Compound & Space group & Theory & Remark & Calculated electronic band gap [eV] \\
\hline
trigonal CrZnNaCl$_{6}$ & P$\bar{3}$1c, #163 & HSE06 hybrid DFT & - & 4.11 \\
rhombohedral Pd$_{2}$LiS$_{3}$ & R$\bar{3}$m, #166 & HSE06 hybrid DFT & - & 1.20 \\
rhombohedral U$_{3}$RaK$_{4}$O$_{12}$ & R$\bar{3}$m, #166 & HSE06 hybrid DFT & - & 4.01 \\
monoclinic BaSiP$_{2}$ & C2/c, #15 & HSE06 hybrid DFT & - & 1.43 \\
monoclinic C$_{14}$H$_{10}$ClN$_{3}$Pd & C2/c, #15 & HSE06 hybrid DFT & - & 2.65 \\
monoclinic Cs$_{3}$OF & P2$_{1}$/m, #11 & HSE06 hybrid DFT & - & 2.60 \\
tetragonal CrCo$_{2}$Ge & P4/mmm, #123 & HSE06 hybrid DFT & - & 0.00 \\
triclinic C$_{14}$H$_{13}$F$_{2}$N$_{3}$O$_{2}$S & P$\bar{1}$, #2 & HSE06 hybrid DFT & - & 2.85 \\
orthorhombic Cu$_{2}$NdSr$_{2}$TlO$_{7}$ & Pmm2, #25 & HSE06 hybrid DFT & 4f levels left out & 2.31 \\
cubic Co$_{4}$Ag$_{3}$SrO$_{12}$ & Im$\bar{3}$, #204 & HSE06 hybrid DFT & - & 0.00 \\
monoclinic VTaO$_{4}$ & C2/m, #12 & HSE06 hybrid DFT & - & 3.13 \\
triclinic InHg$_{2}$KF$_{8}$ & P$\bar{1}$, #2 & r2SCAN meta-GGA & - & 2.59 \\